{"formula": "removal of CO from gaseous Cr(CO)3 to leave Cr(CO)2", "xc": "ωB97M-V//ωB97X-D3(BJ)", "remark": "not checked against measurements; a ground state's spin is unsure; spin-contaminated", "ΔE_diss(0 K) [eV]": 1.16}
{"formula": "gas-phase dissociation AlHEt → AlH + C2H5", "xc": "ωB97M-V//ωB97X-D3(BJ)", "remark": "not checked against measurements", "ΔE_diss(0 K) [eV]": 1.59}
{"formula": "gas-phase dissociation InCl2(Me-amd) → InCl2 + Me-amd", "case": "Me-amd: N,N'-dimethylacetamidinato", "xc": "r²SCAN-D4//ωB97X-D3(BJ)", "remark": "not checked against measurements", "ΔE_diss(0 K) [eV]": 3.26}
{"formula": "N atom loss from gaseous HC3N to form CHCC", "case": "parent molecule: cyanoacetylene", "xc": "r²SCAN-D4//ωB97X-D3(BJ)", "remark": "not checked against measurements", "ΔE_diss(0 K) [eV]": 8.16}